First-principles data

| formula | space group | system | method | ionization potential (IP) [eV] | experiment |
|---|---|---|---|---|---|
| 2H-SnS2 | P-3m1 | two-dimensional (2D) nanosheet, 2-layer slab | PBE+D3(BJ) | 6.7 | SnS2 (P-3m1): ionisation energy = 6.54 eV |